DFT results

When the reaction BuCHCH2 → C6H12(CH3)* (in which the surface's Si-C bond parts, with what it took from the surface in brackets; BuCHCH2 = 1-hexene) on model SiOCH: methylated a-SiO₂, 2.8 Si-CH₃ nm⁻², 1.4 OH nm⁻² (cell footprint 1.45 nm²) is calculated with optB88-vdW//r²SCAN+rVV10 (remark: r2SCAN+rVV10 missed its lab check on barriers; one patch of a glass that a learned potential made; the slab may have a lower form), the activation barrier relative to the adsorbed state is 3.64 eV and the ETS relative to the separated reactants is 2.78 eV.